Calculated properties

Compound	Case	Functional	Remark	Result
restructured bare (010) surface of β-Ga2O3 following adsorption of 7.3 molecules of HF per square nanometer	1.37 nm² surface cell	r2SCAN+rVV10	a rebuilt layer, which a real surface needn't reach; from a provisional projection	⟨ICOHP⟩ of intact O–Ga back bonds, before modification, surface O sites taking up 1 added H -5.47 eV; mean ICOHP of the intact O–Ga back bonds after modification, for surface O bonded to 1 added H -4.91 eV
initially bare GaN(10-10), after adsorbing 2.0 HF per nm²	0.99 nm² cell	r2SCAN+rVV10	from a provisional projection	⟨ICOHP⟩ of intact N–Ga back bonds, before modification, surface N sites taking up 1 added H -7.05 eV; mean ICOHP of the intact N–Ga back bonds after modification, for surface N bonded to 1 added H -5.63 eV
initially bare GaAs(110), after adsorbing 11.8 Cl per nm²	1.35 nm² cell	r2SCAN+rVV10	a rebuilt layer, which a real surface needn't reach; from a provisional projection	mean ICOHP in the unmodified structure for the back bonds to Ga that remain intact when surface As binds 1 added Cl and is lifted -5.55 eV; mean post-modification ICOHP of the unbroken back bonds to gallium for a lifted surface arsenic atom bonded to 1 of the added chlorine atoms -5.26 eV